Calculated properties

CaSc(BO3)2 (R-3) / r2SCAN meta-GGA / single-crystal elastic constant C11 219 GPa / single-crystal elastic constant C12 86.9 GPa / single-crystal elastic constant C13 77.1 GPa / single-crystal elastic constant C33 122 GPa / single-crystal elastic constant C44 45.3 GPa / single-crystal elastic constant C14 21.2 GPa
AuSnPSe3 (P-1, triclinic) / r²SCAN+rVV10 / single-crystal elastic constant C45 0.3 GPa / single-crystal elastic constant C46 -1.0 GPa / single-crystal elastic constant C56 -3.9 GPa
SrCuSi2 (P2_1/m, monoclinic) / r2SCAN meta-GGA / single-crystal elastic constant C44 76.8 GPa / single-crystal elastic constant C55 50.9 GPa / single-crystal elastic constant C66 59.3 GPa / single-crystal elastic constant C15 -0.7 GPa / single-crystal elastic constant C25 12.8 GPa / single-crystal elastic constant C35 -11.0 GPa
Sr2MoO5 (C2/m, monoclinic) / r2SCAN meta-GGA (remark: elastically unstable) / single-crystal elastic constant C46 -24.5 GPa
ScPdP (Pnma) / r2SCAN meta-GGA / single-crystal elastic constant C44 78.2 GPa / single-crystal elastic constant C55 75.7 GPa / single-crystal elastic constant C66 88.1 GPa
Zn2TaMoO6 (P21/m) / r²SCAN+U / single-crystal elastic constant C11 318 GPa / single-crystal elastic constant C12 123 GPa / single-crystal elastic constant C13 149 GPa / single-crystal elastic constant C22 340 GPa / single-crystal elastic constant C23 125 GPa / single-crystal elastic constant C33 328 GPa
SrRu(PO4)2 (C2/m) / r2SCAN meta-GGA / single-crystal elastic constant C46 -18.5 GPa
Cr6CN3 (P1) / r2SCAN meta-GGA / single-crystal elastic constant C11 356 GPa / single-crystal elastic constant C12 95.6 GPa / single-crystal elastic constant C13 67.3 GPa / single-crystal elastic constant C22 333 GPa / single-crystal elastic constant C23 80.5 GPa / single-crystal elastic constant C33 300 GPa